With HSE06 on r2SCAN geometries, we obtain for a Ga atom (with a share of the trapped electrons; neighbours O at 1.86, 1.88 and 2.18 Å; nearest metal Zn at 2.44 Å; 1.67 Å from the defect) at an O vacancy holding one H (charge -1; as H on metal; the missing O was bonded to 1 In, 1 Ga and 2 Zn; nearest metals Ga at 1.7 Å, Zn at 1.9 Å, In at 2.4 Å, Zn at 2.5 Å and Ga at 3.5 Å) in amorphous InGaZnO4 (cooled at 3 K/ps) (remark: such values missed their lab check; a learned potential made the glass; it may ionize in a larger cell; metals trap two of the electrons, and in HSE06 such forms are almost never as stable as charge +1) a ⁷¹Ga quadrupole coupling constant (C_Q) of 33.5 MHz and a η (EFG) of 0.59.